Formula  Space group  System  Method  Remark  Result  measured
tetragonal BaTiO3  P4mm  +2.4% uniaxial strain along [001]  SevenNet-0+D3(BJ) (machine-learned potential)  -  wavenumber of the lowest-lying optical phonon at the Brillouin zone centre (negative if imaginary) 41.38 cm^-1  -
Al1 B3 P4  Imm2, #44  -  PBE+D3(BJ)  -  wavenumber of the lowest-lying optical phonon at the Brillouin zone centre (negative if imaginary) -205.8 cm^-1  -
Pd2AgCu  Fm-3m  -  PET-OMat-S (machine-learned potential)  -  wavenumber of the lowest-lying optical phonon at the Brillouin zone centre (negative if imaginary) 134.9 cm^-1  -
As1 Ba1 Li1  P-6m2, #187  -2.4% biaxial strain in the (0001) plane  DFT-PBE  -  wavenumber of the lowest-lying optical phonon at the Brillouin zone centre (negative if imaginary) 81.63 cm^-1  -
Sb₂Te₃ (diantimony tritelluride)  R-3m, #166  +1% biaxial strain in the (0001) plane, other dimensions held  PBE+D3(BJ)  -  wavenumber of the lowest-lying optical phonon at the Brillouin zone centre (negative if imaginary) 50.44 cm^-1  -
ScInN2  Pmn21  -  MACE-MPA-0 (machine-learned potential)  -  wavenumber of the lowest-lying optical phonon at the Brillouin zone centre (negative if imaginary) 93.69 cm^-1  -
Ga2 Se1 Te1  R3m, #160  +2.25% uniaxial strain along [1-100], other dimensions held  PBE+D3(BJ)  -  wavenumber of the lowest-lying optical phonon at the Brillouin zone centre (negative if imaginary) 48.90 cm^-1  -
CdHgTe2  P3m1  +2% biaxial strain in the (0001) plane  DFT-PBEsol  -  wavenumber of the lowest-lying optical phonon at the Brillouin zone centre (negative if imaginary) 23.11 cm^-1  -
Al2 N1 P1  P3m1, #156  +2.4% biaxial strain in the (10-10) plane  PET-MAD-S 1.6 (machine-learned potential)  -  wavenumber of the lowest-lying optical phonon at the Brillouin zone centre (negative if imaginary) 171.8 cm^-1  -
CdZn3O4  P3m1  +4.5% uniaxial strain along [0001], other dimensions held  DFT-PBEsol  -  wavenumber of the lowest-lying optical phonon at the Brillouin zone centre (negative if imaginary) 50.95 cm^-1  -
Pb3 Te4 Zn1  R-3m, #166  -  PET-MAD-S 1.6 (machine-learned potential)  -  wavenumber of the lowest-lying optical phonon at the Brillouin zone centre (negative if imaginary) -36.98 cm^-1  -
tetragonal diplatinum silicide  -  +2.4% biaxial strain in the (110) plane  DFT (r2SCAN)  -  wavenumber of the lowest-lying optical phonon at the Brillouin zone centre (negative if imaginary) 116.7 cm^-1  -
TiS2  P-3m1  +1% biaxial strain in the (0001) plane  DFT (LDA)  -  wavenumber of the lowest-lying optical phonon at the Brillouin zone centre (negative if imaginary) 183.3 cm^-1  -
CuAu-ordered InGaP2  P-4m2  -  DFT-PBE  -  wavenumber of the lowest-lying optical phonon at the Brillouin zone centre (negative if imaginary) 79.84 cm^-1  -
Ba2 Ca1 O9 Ti3  Cmmm, #65  -  MACE-MPA-0+D3(BJ) (machine-learned potential)  -  wavenumber of the lowest-lying optical phonon at the Brillouin zone centre (negative if imaginary) -147.2 cm^-1  -
Al4 As3 B4 N4 P1  P-6m2, #187  +1.5% biaxial strain in the (0001) plane  PBE+D3(BJ)  -  wavenumber of the lowest-lying optical phonon at the Brillouin zone centre (negative if imaginary) 46.65 cm^-1  -
Al1 In1 O3  P6₃/mmc, #194  +2% biaxial strain in the (10-10) plane  PET-OMAD-S (machine-learned potential)  -  wavenumber of the lowest-lying optical phonon at the Brillouin zone centre (negative if imaginary) 87.16 cm^-1  -
Se1 Sn1 Te1  -  nanosheet, on the lattice of MoSeTe  DFT (LDA)  -  wavenumber of the lowest-lying optical phonon at the Brillouin zone centre (negative if imaginary) 34.66 cm^-1  -
Ta1 W1  Cmmm, #65  -  PET-OMAD-S (machine-learned potential)  -  wavenumber of the lowest-lying optical phonon at the Brillouin zone centre (negative if imaginary) 125.0 cm^-1  -
Ag1 In1 Na2 O2  I4mm, #107  -  r2SCAN+D4  -  wavenumber of the lowest-lying optical phonon at the Brillouin zone centre (negative if imaginary) 31.87 cm^-1  -
C2 Ge1 Pb1  P3m1, #156  -  DFT-PBEsol  -  wavenumber of the lowest-lying optical phonon at the Brillouin zone centre (negative if imaginary) 51.36 cm^-1  -
N5 Sc3 Y2  I4/mmm, #139  -  MACE-MPA-0 (machine-learned potential)  -  wavenumber of the lowest-lying optical phonon at the Brillouin zone centre (negative if imaginary) 123.7 cm^-1  -
Au2 O4 Zn1  I4₁/amd, #141  -  revPBE+D3(BJ)  -  wavenumber of the lowest-lying optical phonon at the Brillouin zone centre (negative if imaginary) 46.06 cm^-1  -
Co1 Ni2 Ru1  C2/m, #12  -  PET-OMat-S (machine-learned potential)  -  wavenumber of the lowest-lying optical phonon at the Brillouin zone centre (negative if imaginary) 130.8 cm^-1  -
ScInAl2O6  R3  +1% biaxial strain in the (11-20) plane  MACE-MPA-0 (machine-learned potential)  -  wavenumber of the lowest-lying optical phonon at the Brillouin zone centre (negative if imaginary) 165.6 cm^-1  -
Mo3 S8 W1  Imm2, #44  -  GFN1-xTB (tight binding)  doubtful: it relaxed to a cell whose proportions differ from the given one's by over 8%  wavenumber of the lowest-lying optical phonon at the Brillouin zone centre (negative if imaginary) 21.68 cm^-1  -
Ge1 Si2 Sn1  P-4m2, #115  +1% biaxial strain in the (110) plane  DFT (r2SCAN)  -  wavenumber of the lowest-lying optical phonon at the Brillouin zone centre (negative if imaginary) 86.55 cm^-1  -
F1 Mg1 N1 Zn1  P-6m2, #187  -  DFT-PBE  -  wavenumber of the lowest-lying optical phonon at the Brillouin zone centre (negative if imaginary) 133.6 cm^-1  -
Al1 As3 Ga1 In1  P3m1, #156  +0.75% uniaxial strain along [11-20]  GFN1-xTB (tight binding)  -  wavenumber of the lowest-lying optical phonon at the Brillouin zone centre (negative if imaginary) 13.68 cm^-1  -
Ga1 Hg1 In1 Te4  I-4, #82  +2.25% biaxial strain in the (001) plane  DFT-PBE  -  wavenumber of the lowest-lying optical phonon at the Brillouin zone centre (negative if imaginary) 37.74 cm^-1  -
w-BN  P63mc  +1.5% biaxial strain in the (0001) plane  DFT-PBE  -  wavenumber of the lowest-lying optical phonon at the Brillouin zone centre (negative if imaginary) 469.8 cm^-1; direction-averaged optical dielectric constant 4.645  unstrained BN (zincblende, F-43m): electronic permittivity = 4.5
ScTaO₄ (scandium orthotantalate)  I4₁/a, #88  -  MACE-MPA-0 (machine-learned potential)  -  wavenumber of the lowest-lying optical phonon at the Brillouin zone centre (negative if imaginary) -40.97 cm^-1  -